{"compound": "ordered Ge0.25Si0.75O2", "space_group": "R3m, #160", "method": "DFT-r2SCAN", "formation energy from the elements [eV/atom]": -2.64}
{"compound": "Gd3Fe11B4", "space_group": "P6/mmm", "method": "PBE+U", "formation energy from the elements [eV/atom]": -0.24}